First-principles data

We ran N12 on hexagonal Ta3S4 in P6_3/m, No. 176 and found that its average DOS within approximately ±0.4 eV of the Fermi level is 0.407 states/eV per atom.

We ran PET-OMAD-S (machine-learned potential) on Zr2GaB in R-3m and found that its average volume per atom is 17.4 A^3/atom.

When a neutral F self-interstitial (F_i) in rhombohedral RuGaF6 in R-3, No. 148 (calculated in a cell of 32 atoms) is calculated with r²SCAN, the total spin magnetic moment of the cell is 3 Bohr magnetons and the maximum local spin moment is 0.733 Bohr magnetons.

We ran PBEsol on the (110) facet of tetragonal FePt2Zn in P4/mmm, No. 123 (9.8 Å thin film) and found that its mean NN distance is 2.591 angstrom, its geometric slab thickness excluding atomic radii is 8.212 angstrom and its smallest interatomic separation is 2.544 angstrom.

When a neutral missing Pb atom (v_Pb) in orthorhombic Rb2PbTe2 in Ibam, No. 72 (supercell size: 30 atoms, reference: pure elements) is calculated with MACE-MPA-0+D3(BJ) (machine-learned potential) (remark: doubtful: it relaxed to a cell whose proportions differ from the given one's by over 8%), the formation energy is 0.87 eV.

We ran PBEsol on cubic Mo6RhPb in Pm-3, No. 200 and found that its average volume per atom is 15.8 A^3/atom.

We ran r²SCAN+D3(BJ) on monoclinic BaSeAsPO8 in Cm, No. 8 (remark: doubtful) and found that its m_h* (harmonic average over directions) is 1.999 m₀.

When LaPdCuSn2 in P21/m is calculated with mBEEF, the calculated bandgap is 0.00 eV.

We ran SevenNet-0+D3(BJ) (machine-learned potential) on Cd2HgTe3 in Cmc21 and found that its average volume per atom is 35.0 A^3/atom.

We ran HSE06 on substitutional Si on the O site (Si_O) in cassiterite (SnO2) (on 1 of 16 sublattice sites) and found that its calculated largest gap near E_F is 1.699 eV and its calculated occupied-unoccupied gap is 0.836 eV. In experiments on undoped SnO2 (rutile, P42/mnm), the band gap is 3.54 eV (298 K, direct).

We ran SCAN+rVV10 on SnGe2SiTe2S6 in P1 and found that its electron effective mass m* is 0.61 m₀.

When tetragonal LaYO2Te in I4mm, No. 107 is calculated with MACE-MPA-0 (machine-learned potential) (remark: without LO-TO splitting), the highest optical phonon frequency at Γ is 433 cm⁻¹.

We ran PBEsol on BaPdSn in P213 and found that its formation energy is -0.75 eV atom⁻¹.

When a neutral In antisite on the Hf site (In_Hf) in monoclinic Hf2Zr2Co2In5 in P2/m, No. 10 (supercell size: 33 atoms, reference: pure elements) is calculated with r²SCAN, the formation energy is 1.47 eV.

When a neutral missing As atom (v_As) (next to 1 B) in trigonal Ga2B4As3Sb3 in P3m1, No. 156 (calculated in a cell of 36 atoms) is calculated with r²SCAN (remark: doubtful), the total spin magnetic moment of the cell is 1 Bohr magnetons.

When substitutional Y on the La site (Y_La) in tetragonal LaIr2Zn2B in P4/mmm, No. 123 (on 1 of 4 sublattice sites) is calculated with LDA, the average DOS within approximately ±0.4 eV of the Fermi level is 0.289 states/eV per atom.

When substitutional Cd on the Cu site (Cd_Cu) in orthorhombic CaCu2O4 in Pmna, No. 53 (on 1 of 8 sublattice sites) is calculated with r²SCAN (remark: doubtful: two programs disagree under PBEsol), the substitution energy E_sub is 0.69 eV.

We ran HSE06 on the (100) facet of tetragonal Ni3Ge in I4/mmm, No. 139 (3.6 Å thin film) (remark: doubtful: it includes the strain energy of another functional's geometry) and found that its surface energy is 1.95 J/m^2.

We ran LDA on the (10-10) surface of NaClF2 in R-3m (8.6 Å film) and found that its E_vac − E_CBM is 5.30 eV.

We ran HISS on a thin film exposing the (110) face of SrTiF6 (about 9 Å thick, orientation given in the ordered crystal's axes, with chlorine in place of the outermost fluorine) and found that its ionization potential (IP) is 6.98 eV.

We ran PBEsol on Al substituting for Ta in L12 TaCo3 in Pm-3m (1 in 8) and found that its substitution energy E_sub is 0.49 eV.

We ran r²SCAN on substitutional Ru on the Ag site (Ru_Ag) in cubic AgBC4N4 in P-43m, No. 215 (on 1 of 4 sublattice sites) (remark: doubtful) and found that its maximum local spin moment is 1.886 Bohr magnetons.

When orthorhombic SnSO in Imma, No. 74 is calculated with LDA, the G_H is 36.80 GPa, the isotropic Young's modulus in the Voigt–Reuss–Hill (VRH) scheme is 92.02 GPa, the isotropic Poisson ratio (VRH) is 0.250, the aggregate compressional wave velocity V_P is 4.668 km/s, the polycrystalline transverse sound velocity is 2.694 km/s and the θ_D^el is 338.5 K.

When a neutral missing Na atom (v_Na) (11-fold site) in rhombohedral Na4BaAs2 in R-3m, No. 166 (supercell size: 28 atoms, reference: pure elements) is calculated with r²SCAN, the formation energy is 1.15 eV.